compound; symmetry; case; theory; remark; result
(1 1 1) Rb4Zn9Sb14 surface; P23, no. 195; alternative termination; r²SCAN; -; surface energy 0.3 J/m²
ThCoBi; F-43m, no. 216; temperature: 300; Boltzmann equation in PET-MAD, on a structure that the potential relaxed and DFT didn't; -; "mean lattice thermal conductivity at 300 K by the Boltzmann equation in a learned potential 6.98 W/(m K); lattice thermal conductivity in its best direction at 300 K by the Boltzmann equation in a learned potential 6.98 W/(m K); lattice thermal conductivity in its worst direction at 300 K by the Boltzmann equation in a learned potential 6.98 W/(m K); ratio of the best direction's lattice thermal conductivity to the worst's at 300 K by the Boltzmann equation in a learned potential 1.00; mean lattice thermal conductivity with one isotope of each element at 300 K by the Boltzmann equation in a learned potential 6.98 W/(m K); mean width of the phonons, as a share of their frequency, at 300 K by the Boltzmann equation in a learned potential 1.90 %"
K2Na2InAl3Bi4Sb12; Pm, no. 6; -; r2SCAN+rVV10; -; volume 33 Å³ per atom
Li4In7AlGe4Sb4; R3m, no. 160; -; r2SCAN+rVV10; -; volume 26 Å³ per atom
BiSnTe; Imm2; -; r²SCAN; -; volume 34 Å³ per atom
HoNb3O6; Cm, no. 8; spin-restricted; r²SCAN; -; density 7.02 g/cm³
Na4Fe3NiAs4; P-42m; -; r²SCAN; -; energy of formation -0.4 eV per atom
YZr2N3; P-3m1; (01-18) surface; r²SCAN; -; surface energy 1.4 J/m²
Ba2NdAlO5; P21, no. 4; -; HSE06; 4f levels left out; "theoretical least direct gap 5.39 eV; theoretical band gap with spin-orbit coupling 5.35 eV"
PbPtSe3; Pnma, no. 62; -; r2SCAN+rVV10; -; volume 23 Å³ per atom
K2ZnTe2; Ibam, no. 72; -; r²SCAN; -; volume 36 Å³ per atom
Ba(IO3)2·H2O; C2/c, no. 15; -; DD-r2SCANH with spin-orbit coupling; -; theoretical band gap 6.5 eV